Compound; Space group; Functional; Result
zircon thorium orthogermanate; -; r2SCAN; "lattice thermal conductivity along the most conductive direction at 600 K (BTE, r2SCAN) 5.98 W m⁻¹ K⁻¹; Λ50 at 600 K (phonon BTE, r2SCAN) 25.0 nm; κL (avg., isotopically pure, 600 K, r2SCAN-BTE) 5.49 W m⁻¹ K⁻¹; four-phonon scattering fraction for heat-carrying modes at 600 K from the Boltzmann transport equation with r2SCAN 8 %"
triclinic Pb3HfSiS7; P-1, No. 2; r2SCAN+rVV10; computed Eg^dir 0.22 eV
cubic stannic iodide; P-43m, No. 215; r2SCAN with spin-orbit coupling; E_inv (r2SCAN, negative for inverted bands) 0.87 eV
cubic rubidium auride; Pm-3m, No. 221; G0W0 from r2SCAN (with r2SCAN's spin-orbit coupling added); "computed direct QP gap (G₀W₀+SOC) 2.33 eV; computed G₀W₀+SOC gap difference Eg(direct) − Eg(fundamental) 1.02 eV"